Sr3Th3PuN8 [R-3m]; r2SCAN meta-GGA; formation energy -1.39 eV per atom
intermetallic Mg3Cu13 [P4mm]; r2SCAN meta-GGA; formation energy -0.02 eV per atom
intermetallic Sc4RhPd2In [R-3m]; r2SCAN meta-GGA; formation energy -0.83 eV per atom
intermetallic NiPd5Pt2 [I4/mmm]; r2SCAN meta-GGA; formation energy -0.02 eV per atom
intermetallic Y4Co3In16 [P4/mmm]; r2SCAN meta-GGA; formation energy -0.34 eV per atom
cesium rubidium titanium fluoride Cs2RbTiF6 [P-1]; r2SCAN+U; formation energy -3.36 eV per atom
cesium lead iodide Cs3Pb2I7 [I4/mmm]; r2SCAN+rVV10; formation energy -1.25 eV per atom
potassium lithium lead chloride KLiPbCl6 [P312]; r2SCAN+rVV10; formation energy -1.50 eV per atom
HfCoRhSn [F-43m]; r2SCAN meta-GGA; formation energy -0.62 eV per atom
intermetallic LiPmPtSn [F-43m]; r2SCAN meta-GGA; formation energy -0.96 eV per atom
intermetallic K3LiPb2Sn2 [Cmcm]; r2SCAN meta-GGA; formation energy -0.36 eV per atom
C3H4N4 [P-1]; r2SCAN+rVV10; formation energy 0.04 eV per atom